Calculated properties

At the mBEEF level, Sn4SbAs2 [I-42m, No. 121] shows a DOS within ~0.4 eV of E_F of 0.336 states/eV per atom.
At the HSE06 hybrid DFT level, a (101) slab of IrNiCu4 [P4/mmm, No. 123] (10.1 Å film) shows a DOS within ~0.2 eV of E_F of 0.470 states/eV per atom.
At the r2SCAN meta-GGA level, an O atom occupying a N lattice site (next to 6 Ti) in ScTiSnN [P-3m1, No. 164] (1 in 8) shows a DOS within ~0.4 eV of E_F of 0.488 states/eV per atom.
At the TASK level, a Sn atom occupying a Bi lattice site in a sheet of Bi2In2Sb2Te9 (1 in 4) shows a vacuum work function of 4.87 eV.
At the HSE06 hybrid DFT level, a slab cut parallel to the (001) plane of CuBiO3 (about 13 Å thick (on the ordered crystal's own axes), with Sb for the outermost Bi) shows a VBM depth below vacuum of 6.90 eV.
At the MACE-MPA-0 (machine-learned potential) level, ordered Sn0.5Ge1.5O3 [R3, No. 146] (remark: doubtful: it includes the strain energy of another functional's geometry) shows an energy relative to the composition-weighted average of Sn2O3 and Ge2O3 in their R-3 forms of 59.84 meV atom⁻¹.
According to HSE06 hybrid DFT, a neutral Ti antisite on the Zr site (site 1 of 2) in Ti2Zr2MoC5 [R3m, No. 160] (40-atom cell, from the pure elements) (remark: doubtful: it includes the strain energy of another functional's geometry) has an E_form of 0.05 eV.
At the r2SCAN meta-GGA level, LaInZnTe2Se [Pm, No. 6] shows an E_f of -1.05 eV per atom.
According to SOGGA11, a neutral O monovacancy in Ca9Sn3O2 [P-3m1, No. 164] (28-atom cell, from the pure elements) (remark: doubtful: it includes the strain energy of another functional's geometry) has an E_form of 5.67 eV.
At the HSE06 hybrid DFT level, a free-standing 2D crystal of CoSb2O3Br2 [P-1, No. 2] (2 layers) (remark: not the ground state) shows a highest spin moment of any atom of 2.691 μB.
At the GGA-PBEsol level, Zr4CoAg [P4/mmm, No. 123] shows an a-axis lattice constant of 3.195 Å, a c of 11.22 Å, a density ρ of 7.709 g/cm³, a nearest-neighbor distance averaged over all atoms of 2.866 Å and a minimum nearest-neighbour distance of 2.741 Å.
At the DFT-LDA level, a neutral N monovacancy in Zr2N2Te [P-3m1, No. 164] (30-atom cell) shows a DOS within ~0.4 eV of E_F of 0.212 states/eV per atom.
At the GGA-PBEsol level, a (100) slab of BaIn2Ir4Sn4 [I-42m, No. 121] (10.6 Å film) shows a computed bandgap of 0.00 eV.
According to HSEsol, a Lu atom occupying an Y lattice site in Y2ScGa2 [P4/mbm, No. 127] (1 in 12) has a DOS within ~0.4 eV of E_F of 0.661 states/eV per atom.
According to r2SCAN+SOC, a Hg atom occupying an In lattice site in In2AlN2As [Imm2, No. 44] (1 in 10) has a DOS within ~0.4 eV of E_F of 0.087 states/eV per atom.
At the r2SCAN+D3(BJ) level, an Al atom occupying a Cd lattice site in K2CdSn [Cmcm, No. 63] (1 in 8) (remark: doubtful) shows a net spin magnetisation per cell of 0.132 μB and a highest spin moment of any atom of 0.009 μB.